DFT results

Q: What does HSE06@PBE give for cubic perovskite cesium lead tribromide (uniaxially strained by +2% along [110])?
A: The calculated energy band gap is 1.95 eV.